First-principles data

SG4 predicts that a substitutional platinum impurity (14-fold site) in Ti in #191 (1 in 36) has a N(E) within ~0.4 eV of EF of 1.200 states/eV per atom.